Calculated properties

| Formula | Space group | Method | Electronic band gap (r2SCANh hybrid meta-GGA) [eV] | Eg,dir − Eg (r2SCANh) [eV] |
|---|---|---|---|---|
| HfVI6 | P-31m | r2SCANh | 2.48 | 0.05 |